PBEsol gives AuSr$_{2}$O$_{2}$I (space group R$\bar{3}$m) an average electron effective mass of 0.58 m_e. r2SCAN predicts that AlInSc$_{2}$N$_{4}$ (space group P3m1) has an average electron effective mass of 0.27 m_e. r2SCAN gives NbBaP$_{2}$O$_{8}$ (space group C2/m) (+2.25% uniaxial strain along [100]) (remark: without LO-TO splitting) a highest phonon wavenumber at q = 0 (without LO–TO splitting) of 1184 cm-1. revPBE0 predicts that Sr$_{2}$BaAs$_{2}$ (space group P$\bar{3}$m1) has a calculated E$_{g}$ (direct) of 2.804 eV. PET-MAD-S 1.6 (machine-learned potential) predicts that Co$_{3}$Si (space group P6$_{3}$/mmc) has a minimum optical phonon frequency ω$_{min}$ at the Γ point (imaginary modes negative) of 73.96 cm-1. r2SCAN+D3(BJ) gives Mg$_{2}$SeBr$_{2}$ (space group P$\bar{3}$m1) a minimum optical phonon frequency ω$_{min}$ at the Γ point (imaginary modes negative) of 66.63 cm-1, an average lattice thermal conductivity at room temperature of 3.943 W m-1 K-1, a κ$_{L}$ (⊥ c, 300 K) of 5.473 W m-1 K-1, a phonon thermal conductivity along the c-axis at room temperature of 0.885 W m-1 K-1 and a mean κ$_{lat}$ of the monoisotopic crystal at room temperature of 3.988 W m-1 K-1. PBEsol gives Ga$_{4}$HgSb$_{4}$Te (space group R3m) a heat of formation of -0.12 eV/atom. optB86b-vdW predicts that PtTa (space group Cmcm) (-1.5% biaxial strain in the (010) plane) has a DOS within ~0.2 eV of E$_{F}$ of 0.877 states/eV per atom and a mean Fermi velocity ⟨v$_{F}$⟩ of 3.670 10⁵ m/s.